DFT results

[r2SCAN+rVV10] Cs2KZrCl6 [Fm-3m]: opposite-spin valence band edge below the VBM = 4.17 eV, energy separation between the spin-up and spin-down conduction band minima = 0.37 eV